Calculated properties

crystal  space group  system  functional  remark  result
SrAg₂Si₂  I4/mmm  neutral Si self-interstitial, 25-atom cell  DFT-r2SCAN  -  density of states within about 0.4 eV of the Fermi energy 0.235 states/eV per atom
Fe₃Co₂Ni  P2/m  -  DFT-PBE  -  density of states within about 0.4 eV of the Fermi energy 0.942 states/eV per atom; spin polarization near EF -66.47 %; largest local magnetic moment (spin contribution) 2.809 Bohr magnetons
BaAlGe  P-6m2  neutral Ge vacancy, 24-atom cell  DFT-PBE  -  density of states within about 0.4 eV of the Fermi energy 0.632 states/eV per atom
fluorite-type AuIn₂  -  Ag replacing Au, 1 in 8  DFT-PBE  doubtful  density of states within about 0.4 eV of the Fermi energy 0.332 states/eV per atom
Hf₂BO  R3̄m  -  DFT-PBE  -  density of states within about 0.4 eV of the Fermi energy 0.288 states/eV per atom
Li3Au  Fm-3m  -  DFT-r2SCAN  -  density of states within about 0.4 eV of the Fermi energy 0.308 states/eV per atom
LaIrGe₃  I4mm  -  DFT-PBE  -  density of states within about 0.4 eV of the Fermi energy 0.330 states/eV per atom
Si2GeC  P1  neutral C-on-Si antisite (site 4 of 6), 36-atom cell  DFT-PBEsol  -  density of states within about 0.4 eV of the Fermi energy 0.085 states/eV per atom
δ-TiH₂  Fm3̄m  Fe replacing Ti, 1 in 8  DFT-PBEsol  -  density of states within about 0.4 eV of the Fermi energy 0.420 states/eV per atom; spin polarization near EF -13.12 %; net spin magnetisation per cell 0.634 Bohr magnetons; largest local magnetic moment (spin contribution) 0.697 Bohr magnetons
Ti₃Mo₅N₈  Pmm2  H replacing N (site 4 of 4), 6.25% H  DFT-PBEsol  -  density of states within about 0.4 eV of the Fermi energy 0.368 states/eV per atom
MgAl₂  Fd3̄m  -  DFT-PBEsol  -  density of states within about 0.4 eV of the Fermi energy 0.404 states/eV per atom
TiV₄Si₃  I4/mcm  -  DFT-r2SCAN  -  density of states within about 0.4 eV of the Fermi energy 0.782 states/eV per atom
NbSiC₂  P6₃mc  neutral vacant Nb site, 32-atom cell  DFT-PBEsol  -  density of states within about 0.4 eV of the Fermi energy 0.324 states/eV per atom
PbSi₅Ge₆  P3m1  Bi replacing Si (site 3 of 5), 20% Bi  DFT-PBEsol  -  density of states within about 0.4 eV of the Fermi energy 0.231 states/eV per atom
P  Cmce  -  PBE+D3(BJ)  -  density of states within about 0.4 eV of the Fermi energy 0.082 states/eV per atom
Zr₁₀Al₆O  P3̄1m  neutral antisite Al on the Zr sublattice (site 3 of 3), 34-atom cell  DFT-PBEsol  -  density of states within about 0.4 eV of the Fermi energy 0.822 states/eV per atom
CuAl2S4  -  sheet  DFT-PBEsol  -  density of states within about 0.4 eV of the Fermi energy 0.381 states/eV per atom
1T-TiSe₂  -  Sb replacing Se, 1 in 18  DFT (LDA)  -  density of states within about 0.4 eV of the Fermi energy 0.415 states/eV per atom
TiCoNi₂Al₂  Amm2  -  DFT-PBE  -  density of states within about 0.4 eV of the Fermi energy 0.672 states/eV per atom
B11 ZrAg  -  Au replacing Ag, 1 in 16  DFT-PBEsol  -  density of states within about 0.4 eV of the Fermi energy 0.546 states/eV per atom
ZnBi  Pbca  Pb substituting for Bi, 6.25% Pb  DFT-PBE  doubtful  density of states within about 0.4 eV of the Fermi energy 0.167 states/eV per atom
orthorhombic PtSi  -  Pd replacing Pt, under -2% of biaxial strain in the (001) plane, 25% Pd  LAK  -  density of states within about 0.4 eV of the Fermi energy 0.264 states/eV per atom
Ti₅SnN₆  C2/m  neutral vacant Ti site (site 3 of 3), 24-atom cell  DFT-PBE  -  density of states within about 0.4 eV of the Fermi energy 0.373 states/eV per atom
WGeSi  I4mm  As replacing Ge, 1 in 9  DFT-PBE  -  density of states within about 0.4 eV of the Fermi energy 0.210 states/eV per atom
Ta2Nb2CN3  P3m1  -  DFT-PBE  -  density of states within about 0.4 eV of the Fermi energy 0.335 states/eV per atom
C49 HfSi₂  Cmcm  Ge replacing Si (next to 4 Hf and 4 Si), 12.5% Ge  DFT (LDA)  -  density of states within about 0.4 eV of the Fermi energy 0.256 states/eV per atom
Cu  Fm-3m  -  DFT-PBE  -  density of states within about 0.4 eV of the Fermi energy 0.275 states/eV per atom
TiSe  Pnma  Sn substituting for Ti, 25% Sn  DFT (LDA)  -  density of states within about 0.4 eV of the Fermi energy 0.681 states/eV per atom
YGe₃  C2/c  Hf replacing Y, 1 in 8  DFT-r2SCAN  -  density of states within about 0.4 eV of the Fermi energy 0.294 states/eV per atom
Ge₃C  P2/m  -  WC  -  density of states within about 0.4 eV of the Fermi energy 0.174 states/eV per atom
Ba₂YCu₃O₈  P4/mmm  neutral vacant Cu site (6-fold site), 28-atom cell  DFT-r2SCAN  -  density of states within about 0.4 eV of the Fermi energy 0.602 states/eV per atom
ordered Al₀.₇₅Ga₀.₂₅As  Pm3̄m  -  DFT-PBE  -  density of states within about 0.4 eV of the Fermi energy 0.405 states/eV per atom